Computed values

Compound  Case  Functional  Remark  Result
HfF4(100)  ligand transfer F* + HCl → Cl* + HF, which hands Cl to a top Hf atom (originally bonded to 6 F), 1.52 nm² cell  r2SCAN+rVV10  -  chlorine-hafnium distance in the transition-state geometry, for the bond that forms 2.61 Å; hydrogen-fluorine distance in the transition-state geometry, for the bond that forms 1.28 Å; H-Cl separation at the saddle point (bond broken in the reaction) 1.46 Å; F-Hf separation at the saddle point (bond broken in the reaction) 2.06 Å; minimum possible magnitude of the TS imaginary frequency 371 cm⁻¹
non-crystalline HfO$_{2}$ with 6.7 F atoms per square nanometre  ligand transfer F* + SOCl2 → Cl* + SOFCl, which hands Cl to a top Hf atom (originally bonded to 5 F and 1 O), 1.19 nm² cell  r2SCAN+rVV10  one patch of a glass that a learned potential made; the surface is metastable, as it has a lower form  chlorine-hafnium distance in the transition-state geometry, for the bond that forms 2.68 Å; sulfur-fluorine distance in the transition-state geometry, for the bond that forms 2.50 Å; S-Cl separation at the saddle point (bond broken in the reaction) 2.50 Å; F-Hf separation at the saddle point (bond broken in the reaction) 1.96 Å; minimum possible magnitude of the TS imaginary frequency 133 cm⁻¹